According to r²SCAN, a Zn atom (bonded to 4 O; 3.48 Å from the defect) at an O vacancy (charge +2; the missing O was bonded to 2 In and 1 Zn; nearest metals In at 1.7 Å, In at 2.4 Å, Zn at 2.8 Å, Ga at 3.1 Å and Zn at 3.5 Å) in amorphous indium gallium zinc oxide with an atomic ratio of In:Ga:Zn = 2:1:2 (remark: not checked against measurements; a learned potential made the glass; without the cell's charged background, about 0.2 eV higher per unit of positive charge; with the core hole its sign may differ) has a Zn 1s BE shift (initial state only) vs. mean Zn BE of the defect-free film of 0.16 eV and an initial-state chemical shift of the Zn 1s XPS binding energy from the same atom's defect-free value of 0.49 eV.